| formula | space group | theory | result |
|---|---|---|---|
| RhPt2Au | P4mm | r2SCAN | magnetization 0.35 T; spin polarisation at the Fermi level -9 % |
| Ba₃CrN₄ | Pbca | r2SCAN | conduction-band effective mass 1.10 mₑ |
| Sr₅Ca₃Mn₅Ti₃O₂₄ | P1 | r2SCAN+U | rigidity modulus 101 GPa; tensile modulus 256 GPa; Poisson's ratio ν 0.27; mass per unit volume 5.09 g/cm³; bulk modulus B 186 GPa; universal anisotropy index A^U 0.23 |
| Sr₂CuZn₃ | Fmmm | r2SCAN | formation energy from the elements -0.2 eV atom⁻¹ |
| Mg₃MnN₃ | P6₃/mmc | r2SCAN | in-plane (ab) electron effective mass 2.0 mₑ; me*[001] 2.8 mₑ |
| La₆GeP₂Te₃ | C2/m | r2SCAN+rVV10 | La 5d partial density of states at the Fermi level per eV per La atom 0.60; La 4f partial density of states at the Fermi level per eV per La atom 0.076; Ge 4s partial density of states at the Fermi level per eV per Ge atom 0.002; Ge 4p partial density of states at the Fermi level per eV per Ge atom 0.14; P 3p partial density of states at the Fermi level per eV per P atom 0.054; Te 5s partial density of states at the Fermi level per eV per Te atom 0.002 |
| Sr₂Pd₄Ga₃Bi | P4̄m2 | r2SCAN | ρλ along the worst axis 42.2 ×10⁻¹⁶ Ω m² |
| CoNi3Cu | R3m | r2SCAN | 11 component of the elastic stiffness tensor in Voigt notation 383 GPa; 12 component of the elastic stiffness tensor in Voigt notation 146 GPa; 13 component of the elastic stiffness tensor in Voigt notation 112 GPa; 33 component of the elastic stiffness tensor in Voigt notation 386 GPa; 44 component of the elastic stiffness tensor in Voigt notation 72.1 GPa; 14 component of the elastic stiffness tensor in Voigt notation -38.1 GPa |
| MnNi4Ir | Cmmm | r2SCAN | formation energy from the elements -0.1 eV atom⁻¹ |
| C5H10N2O2 | P21/c | r2SCAN+rVV10 shifted to the HSE06 gap | direct absorption onset at α = 1 μm⁻¹ 6.06 eV; calculated absorption threshold measured from the band-gap energy 0.25 eV; direct absorption onset at α = 10 μm⁻¹ 6.26 eV; 589 nm absorption coefficient due to k-conserving transitions 0.00 per μm; maximum theoretical PV efficiency for a 0.5-micrometer-thick absorber (direct absorption only) 0.0 % |
| Th(NO₃)₂(OH)₂·2H₂O | C2/c | r2SCAN+rVV10 | electron effective mass along b 4.6 mₑ; me* at 2° from the ab-plane normal 5.5 mₑ; electron m* at 2° relative to the a axis 14 mₑ |
| HgB12H12 | C2/c | r2SCAN | electron effective mass along b 0.83 mₑ; electron m* at 8° relative to the a axis 2.6 mₑ; me* at 8° from the ab-plane normal 5.4 mₑ |